Within r2SCAN meta-GGA, the complex formed by a Ca dopant on a Ga site and an In dopant on a Ga site in β-Ga2O3 (charge -1, on the Ga site with 6 O at 1.94 to 2.07 Å, atom: Ca with 6 O at 2.16 to 2.33 Å, part of the defect) is found to have a ground-state Bader charge of Ca of 1.55 e.
Within r²SCAN+rVV10, isolated Ca atom on substrate-free 1T-PtS2 single layer with a cross-layer S vacancy pair on nearest-neighbour top and bottom sites (as adsorbed) is found to have a QTAIM charge of Ca of 1.51 e, an atomic moment of calcium by Hirshfeld analysis of 0.00 μB, a net spin moment of 0.0 μB, a nearest-neighbor Ca–S distance of 2.66 Å and a nearest-neighbor Ca–Pt distance of 2.72 Å.